[r2SCAN+rVV10//rev-vdW-DF2] RuH₂(PF₃)* → RuH₂* + PF₃* on Al-terminated RuAl(100) (remark: the same calculation in rev-vdW-DF2 missed its lab check): forward activation barrier from the adsorbed reactant = 1.94 eV
[B2GP-PLYP-D3(BJ)//ωB97X-D3(BJ)] reaction AsH₂Br(g) → AsHBr(g) + H(g) (remark: not checked against measurements): BDE(0 K) = 2.84 eV
[r2SCAN with semicore states] a-InGaZnO₄ model prepared by cooling at 270 K/ps, Ga atom (bonded to 4 O at 1.83 to 1.85 Å), pristine, quenched model 1 (remark: such values missed their lab check; a learned potential made the glass): ⁷¹Ga C_Q = -15.8 MHz
[r2SCAN+rVV10] single nickel atom on the (110) face of molybdenum (remark: this method missed its lab check on barriers): surface migration energy by the hopping mechanism, easiest direction = 0.421 eV
[HSE06 on r2SCAN geometries] amorphous In-Ga-Zn oxide (In:Ga:Zn = 1:2:1), In atom (bonded to 5 O; 3.75 Å from the defect) at an O vacancy (charge +2; the missing O was bonded to 1 In and 2 Ga; nearest metals In at 1.8 Å, Ga at 1.9 Å, Ga at 2.2 Å, Ga at 3.5 Å and Zn at 3.7 Å) (remark: such values missed their lab check, which had only other elements; a learned potential made the glass; includes a lasting rearrangement of the glass): ¹¹⁵In NMR quadrupolar coupling parameter C_Q = -188 MHz
[r2SCAN+SOC] BaRh₂Ge₂ (barium rhodium germanide) (I4/mmm, tetragonal), DFT-r2SCAN optimised crystal structure: ballistic conductance per unit area across the (001) plane = 0.267 ×10¹⁵ S/m², ballistic conductance per unit area across the (100) plane = 0.204 ×10¹⁵ S/m², ballistic conductance per unit area across the (110) plane = 0.208 ×10¹⁵ S/m², ballistic conductance per unit area across the (101) plane = 0.230 ×10¹⁵ S/m², ballistic conductance per unit area across the (111) plane = 0.219 ×10¹⁵ S/m²
[HSE06 on r2SCAN geometries] a-InGaZnO (In:Ga:Zn = 1:3:2), Ga atom (neighbours O at 1.85, 1.88, 1.88 and 1.94 Å; nearest metal Ga at 2.89 Å; 2.43 Å from the defect) at interstitial H (charge 0; as H on metal; nearest metals Zn at 1.8 Å, Ga at 2.4 Å, Ga at 2.6 Å, Ga at 3.1 Å and Ga at 3.3 Å) (remark: a learned potential made the glass; this form is never the stable one in HSE06): integrated s spin density within the atom's PAW sphere = -0.002 electrons, p-orbital spin population in the atom's PAW sphere = -0.001 electrons, spin-up minus spin-down d occupation in the atom's PAW sphere = 0.003 electrons
[r2SCAN+rVV10] SiO₂ in a low-density amorphous state, one Ar atom, diffusion bottleneck of a single cell, in an Si10O10 ring, centered 2.87 Å from the closest atom of the guest-free glass, closest contact d(Ar–O) = 2.97 Å (remark: the glass is a bond-switching model; the top is approximate, as no saddle converged): diffusion jump length λ = 5.0 Å, net displacement of the most displaced host atom in the barrier-crossing event = 0.0 Å, diffusion barrier of that individual hop from its less stable site, with coarser settings = 0.14 eV, diffusion barrier of that individual hop from its more stable site, with coarser settings = 0.17 eV
[r2SCAN+rVV10] wurtzite-type Al₀.₆₇Sc₀.₃₃N containing 2.08 at.% substitutional phosphorus on an anion basis, stress-free, Al₃₂Sc₁₆PN₄₇ SQS supercell, one configuration, monodomain (remark: not checked against measurements): piezoelectric modulus e33 = 2.45 C/m², piezoelectric modulus e31 = -0.71 C/m², piezoelectric modulus e15 = -0.24 C/m², clamped-film piezoelectric coefficient e31,f = -2.18 C/m²
[B2GP-PLYP-D3(BJ)//ωB97X-D3(BJ)] gas-phase dissociative ionization e⁻ + Ta(O)Me → TaMe⁺ + O + 2 e⁻ (remark: not checked against measurements): thermodynamic threshold (T = 0 K) = 15.01 eV
[dielectric-dependent range-separated hybrid r2SCAN] Zr-site Cr in free-standing 1T-ZrS₂ single layer (remark: such values missed their lab check): (+1/-1) defect level above the top of the valence band = 0.76 eV, (+1/-1) defect level below the bottom of the conduction band = 2.10 eV, (+1/-1) charge transition level relative to the vacuum level = -6.75 eV
[ωB97M-V without VV10//ωB97X-D3(BJ)] gaseous SiEt2Cl2, name: dichlorodiethylsilane (remark: not checked against measurements): orientationally averaged static electronic polarizability = 15.1 Å³
[CCSD(T)//ωB97X-D3(BJ)] gas-phase DEA reaction InOF + e⁻ → InF⁻ + O (remark: not checked against measurements): thermodynamic threshold (T = 0 K) = 1.83 eV
[HSE06 on r2SCAN+rVV10 geometries] layered hexagonal (held flat) Ga0.75Sc0.25N with Al on 16.7% of the cation sites, stress-free, one quasi-random Ga28Sc12Al8N48 cell (remark: this method missed its lab check): calculated electronic band gap (counting any defect levels) = 3.02 eV
[transition-state theory on CCSD(T)//PBE0-D3(BJ)] gas-phase reaction HfCp(NMe2)3 → HfCpH(NMe2)2 + MeN=CH2 (remark: not checked against measurements): log10 k_uni (s⁻¹) in the high-pressure limit at 200 °C = -8.9, log10 k_uni (s⁻¹) in the high-pressure limit at 300 °C = -5.1, log10 k_uni (s⁻¹) in the high-pressure limit at 400 °C = -2.4
[ωB97M-V//ωB97X-D3(BJ)] gas-phase dissociative electron attachment e⁻ + AsH(OMe) → AsH + OCH3⁻ (remark: not checked against measurements): thermodynamic threshold (T = 0 K) = 1.30 eV